{"compound": "(101) face of alpha-cristobalite SiO₂ carrying 4.9 hydroxyls per square nanometre as single silanols", "system": "C atom (bonded to H and 2 C; one of 4 alike) of intact adsorbed ScCp3, θ = 0.61 nm⁻²", "method": "HSE06 ΔSCF on r²SCAN+rVV10 geometries", "remark": "not checked against measurements; partly dissociated, with a bond stretched by over 18%", "core-level C 1s binding-energy shift (relative to C bonded to H, 2 C and Sc in gaseous ScCp3) [eV]": -1.19}